Calculated properties

compound & symmetry & case & theory & remark & result \\
\hline
InKS(001) surface & Cmcm & t$_{film}$ = 6.0 Å & DFT (r2SCAN) & - & surface formation energy 0.2 J m⁻² \\
CePt4B & P6/mmm & neutral Ce vacancy (6-fold site), 36-atom cell, from the pure elements & PET-OMat-S (machine-learned potential) & - & defect formation energy 4.8 eV \\
Ga$_3$NiRh$_2$Hf$_3$ & P31m & neutral rhodium monovacancy (V$_{Rh}$), cell size N$_{atoms}$ = 27 & PBEsol+DMFT & - & max. long-lived d moment (PM state) 0.047 μ_B; largest equal-time local magnetic moment of any d shell 1.235 μ_B \\
Hf5S7Se3 & Cm & sheet, 2 layers & HSE06+D3(BJ) & - & electron affinity χ 4.9 eV \\
TaMn2Ge & Fm-3m & (110) surface, 10.4 Å film & hybrid DFT (HSE06) & - & theoretical bandgap 0.0 eV \\
BiCo$_2$O$_6$(11$\bar{2}$0) surface & P$\bar{3}$1m & t$_{film}$ = 7.3 Å & DFT-PBEsol & - & density of states within about 0.2 eV of the Fermi energy 0.695 states/eV per atom; near-E$_F$ spin polarization -31.63 %; highest spin moment of any atom 1.248 μ_B \\
NbTaN$_2$ & P$\bar{3}$m1 & - & rMS-RPBEl & doubtful: it includes the strain energy of another functional's geometry & formation energy from the elements -0.8 eV/atom \\
YB & Cmcm & (100) surface, 3.5 Å film & r2SCAN+D3(BJ) & - & vacuum work function 2.7 eV \\
A7 Sb & - & yttrium substitutional (Y$_{Sb}$), 3.12% Y doping & hybrid DFT (HSE06) & - & density of states within about 0.4 eV of the Fermi energy 0.119 states/eV per atom \\
AlIr$_2$ZrCa(100) surface & I$\bar{4}$m2 & t$_{film}$ = 4.2 Å & DFT-PBEsol & - & surface formation energy 1.5 J m⁻² \\
BiSc$_2$La$_2$Sb & I4mm & - & r2SCAN+D3(BJ) & - & average volume per atom 29 A^3/atom \\
Ga$_4$InP$_3$As$_2$ & I$\bar{4}$m2 & germanium atom occupying an arsenic lattice site (Ge$_{As}$), 1/6 substitution & DFT (r2SCAN) & - & ΔE$_{sub}$ 1.4 eV \\
Ta$_3$N$_5$ & Cmcm & - & optB88-vdW & - & theoretical width of the largest electronic gap close to E$_F$ 1.350 eV; theoretical highest occupied to lowest unoccupied eigenvalue gap 1.350 eV \\
Zn$_3$Cd$_5$S$_7$Se & P3m1 & chlorine atom occupying a sulfur lattice site (Cl$_{S}$) (site 5 of 7), 1/21 substitution & hybrid DFT (HSE06) & doubtful & theoretical width of the largest electronic gap close to E$_F$ 1.519 eV \\
LaYCu2O2Te2 & P4mm & Sb substituting for Te (site 2 of 2), 1 in 8 & DFT (r2SCAN) & - & theoretical width of the largest electronic gap close to E$_F$ 1.260 eV; theoretical highest occupied to lowest unoccupied eigenvalue gap 0.000 eV \\
Ga$_4$BAs$_3$Sb$_2$ & Cm & germanium atom occupying an antimony lattice site (Ge$_{Sb}$) (next to 2 B and 2 Ga), 1/10 substitution & hybrid DFT (HSE06) & - & theoretical width of the largest electronic gap close to E$_F$ 0.782 eV; theoretical highest occupied to lowest unoccupied eigenvalue gap 0.000 eV \\
BiYO$_2$F$_2$ & P$\bar{4}$m2 & neutral fluorine monovacancy (V$_{F}$), cell size N$_{atoms}$ = 24 & PBE0-1/3 & - & theoretical highest occupied to lowest unoccupied eigenvalue gap 1.895 eV; cell spin magnetic moment 1 μ_B; highest spin moment of any atom 0.148 μ_B \\
Sc4TiAl3 & P4/mmm & Lu substituting for Sc, 1 in 16 & SevenNet-0 (machine-learned potential) & doubtful: it relaxed to a cell whose proportions differ from the given one's by over 8% & ΔE$_{sub}$ 0.1 eV \\
PdBa$_2$Se(11$\bar{2}$0) surface & R$\bar{3}$m & t$_{film}$ = 4.6 Å & hybrid DFT (HSE06) & - & ionization potential 3.4 eV \\
SnGa$_7$Ba$_2$ & P$\bar{4}$m2 & neutral gallium monovacancy (V$_{Ga}$) (site 3 of 5), 30-atom cell, μ$_i$ = μ$_i$(pure element) & vdW-DF-cx & doubtful: it includes the strain energy of another functional's geometry & defect formation energy 0.8 eV \\
Co2Pt3Ni4 & C2/m & - & DFT (r2SCAN) & - & unit-cell parameter a 11.03 angstrom; cell parameter along the b axis 3.594 angstrom; lattice parameter c 5.900 angstrom \\
ZnN$_6$ & C2 & molybdenum atom occupying a zinc lattice site (Mo$_{Zn}$), 12.5% Mo doping & LDA+U & - & cell spin magnetic moment 2 μ_B; highest spin moment of any atom 1.265 μ_B \\
AuRb$_4$ICl$_2$ & P2/m & neutral iodine monovacancy (V$_{I}$), cell size N$_{atoms}$ = 32 & r2SCAN+D3(BJ)-ATM & - & cell spin magnetic moment 1 μ_B; highest spin moment of any atom 0.018 μ_B \\
Zn$_2$HgCdS$_3$Se & Cm & - & SOGGA11 & - & formation energy from the elements -0.5 eV/atom \\